- RbN3 (R-3m): PBEsol static dielectric constant 4.6
- Ca4TeO3 (Pm-3m): DD-RSH-CAM calculated bandgap 4.32 eV